{"formula": "O7 Sc2 Si1 Ti1", "sg": "Cm", "xc": "SevenNet-l3i5 (machine-learned potential)", "energy of formation [eV/atom]": -3.22}
{"formula": "CsCl-type iron monoaluminide", "case": "neutral V_Fe, 32-atom cell", "xc": "GGA-PBE", "density of states within about 0.4 eV of the Fermi level [states/eV per atom]": 1.048, "spin polarisation near the Fermi level [%]": -62.76, "net spin moment of the cell [μB]": 11.07, "largest spin moment on one atom [μB]": 1.893}
{"formula": "CeRuPO", "sg": "P4/nmm", "case": "(100) surface, 6.0 Å film", "xc": "GGA-PBE", "work function [eV]": 3.70}
{"formula": "Nb1 P2 Ta1", "sg": "Imm2", "case": "(100) surface, 8.3 Å film", "xc": "GGA-PBE", "work function [eV]": 4.35}
{"formula": "Cs4 S2 Sn1 Te2", "sg": "Cmm2", "xc": "GGA-PBE", "remark": "doubtful: it includes the strain energy of another functional's geometry", "energy of formation [eV/atom]": -0.85}
{"formula": "Hf1 Mo1 N2", "sg": "P3", "case": "neutral V_Mo (3-fold site), 36-atom cell", "xc": "r²SCAN", "mean outward shift of the defect site's first shell of neighbours [Å]": 0.049, "largest shift of a host atom [Å]": 0.074}
{"formula": "TiZrPTe2", "sg": "R3m", "case": "sheet, 2 layers", "xc": "LDA", "cleavage energy [J/m2]": 0.29}
{"formula": "Ta12 Ti1 Zr1", "sg": "R-3", "xc": "PET-OMAD-S (machine-learned potential)", "volume [Å³/atom]": 17.8}
{"formula": "Al1 Ga3 O6", "sg": "Cm", "case": "neutral V_O (site 5 of 6), 30-atom cell, from the pure elements", "xc": "GGA-PBEsol", "defect formation energy [eV]": 4.98}
{"formula": "SbAsTa2O8", "sg": "P1", "xc": "MACE-MPA-0 (machine-learned potential)", "transverse speed of sound in a polycrystal [km/s]": 2.540, "elastic Debye temperature [K]": 350.6}
{"formula": "breithauptite (nickel antimonide)", "sg": "P63/mmc", "case": "(10-10) surface, 3.4 Å film", "xc": "LDA", "work function [eV]": 4.91}
{"formula": "anatase-type zirconia", "sg": "I41/amd", "case": "(001) surface, 5.3 Å film", "xc": "GGA-PBEsol", "mean distance to the nearest neighbour [Å]": 2.064, "distance between the film's outermost nuclei [Å]": 3.683, "shortest distance between two atoms [Å]": 2.058}
{"formula": "Ag1 Br1 Ga1 N1", "sg": "R3m", "xc": "r²SCAN", "remark": "doubtful: the gap is so narrow that the bands may be crossed or inverted", "calculated band gap [eV]": 0.13}
{"formula": "ThSiO4", "sg": "I41/amd", "case": "neutral O vacancy, 36-atom cell", "xc": "r2SCAN+D4", "calculated widest gap near the Fermi level [eV]": 3.193, "calculated gap between filled and empty levels [eV]": 3.193}
{"formula": "gallium(II) sulfide", "case": "In_Ga in a sheet, 1 in 18", "xc": "GGA-PBE", "ionization energy [eV]": 6.24}
{"formula": "N6 Nb2 Ta3 V1", "sg": "P3", "case": "neutral v_Nb (3-fold site), 36-atom cell", "xc": "GGA-PBE", "density of states within about 0.4 eV of the Fermi level [states/eV per atom]": 0.254}